Calculations on a neutral S-on-In antisite (site 8 of 8) in In8Te3Se3S2 (space group Pm) (32-atom cell) with DD-r2SCANH yield a calculated gap between filled and empty levels of 0.773 eV, a net spin moment of the cell of 1 μB and a largest spin moment on one atom of 0.469 μB.
With HSE06+D3(BJ), we obtain for a niobium dopant on a hafnium site (site 3 of 4) in ordered HfS0.25Se1.75 (space group Pm) (1/8 substitution) a calculated gap between filled and empty levels of 0.000 eV.
With HSE06 hybrid DFT, we obtain for a neutral vacant oxygen site (site 2 of 4) in NaAuS2O8 (space group P21/c) (48-atom host supercell) a calculated gap between filled and empty levels of 3.179 eV.
Calculations on ordered CdSnP0.5Sb1.5 (space group C2) with r2SCAN+D3(BJ) yield a calculated gap between filled and empty levels of 0.023 eV.
Calculations on a neutral vacant tellurium site (3-fold site) in Ca2NiTe4O10Cl2 (space group P-1) (38-atom host supercell) with M08-HX yield a calculated gap between filled and empty levels of 4.383 eV, a net spin moment of the cell of 4 μB and a largest spin moment on one atom of 0.839 μB.
Calculations on a chlorine dopant on a sulfur site in ordered GaSe0.5S0.5 (space group R-3m) (1/8 substitution) with HSE06+D3(BJ) yield a calculated gap between filled and empty levels of 0.000 eV.
With DD-RSH-CAM, we obtain for a silver dopant on a tungsten site in h-tungsten trioxide (space group P6/mmm) (16.7% Ag substitution) (remark: doubtful: a hybrid seldom loses a moment, so this one has probably kept a false state from its start) a calculated gap between filled and empty levels of 0.000 eV, a net spin moment of the cell of 0.000 μB and a largest spin moment on one atom of 0.000 μB.
With DFT-LDA, we obtain for an arsenic dopant on a nitrogen site (site 6 of 7) in In4Ga3N7 (space group Cm) (1/21 substitution) a calculated gap between filled and empty levels of 0.000 eV.
With HSE06 hybrid DFT, we obtain for a neutral vacant chlorine site (site 2 of 2) in molybdenum dichloride dioxide (space group Cc) (30-atom host supercell) a calculated gap between filled and empty levels of 1.581 eV and a net spin moment of the cell of 1 μB.
With HSE06 hybrid DFT, we obtain for a neutral aluminum-on-phosphorus antisite in ordered Ga1.5Al1.5N2P (space group P-4m2) (48-atom host supercell) a calculated gap between filled and empty levels of 0.000 eV and a largest spin moment on one atom of 0.000 μB.
Calculations on a phosphorus dopant on an antimony site (site 2 of 2) in CaSb (space group R3m) (1/16 substitution) with HSE06 hybrid DFT yield a calculated gap between filled and empty levels of 0.102 eV.
With r2SCAN meta-GGA, we obtain for a vanadium dopant on a cadmium site in cadmium cyanamide (space group R-3m) (25% V substitution) a calculated gap between filled and empty levels of 0.835 eV.
With HSE06 hybrid DFT, we obtain for ordered InP0.375As0.25Sb0.375 (space group Cm) a calculated gap between filled and empty levels of 0.068 eV.
With TASK, we obtain for a neutral vacant germanium site (site 8 of 9) in ordered Sn0.0625Ge0.5625Si0.375 (space group R3m) (48-atom host supercell) a calculated gap between filled and empty levels of 0.000 eV.
With PBE0, we obtain for a neutral vacant palladium site in palladium(II) oxychloride (space group I41/amd) (30-atom host supercell) a calculated gap between filled and empty levels of 1.221 eV, a net spin moment of the cell of 2 μB and a largest spin moment on one atom of 0.510 μB.
Calculations on O substituting for Cl (2-fold site) in MgTl2Cl4 (space group C2/m) (12.5% O) with OFR2 yield a calculated gap between filled and empty levels of 1.064 eV.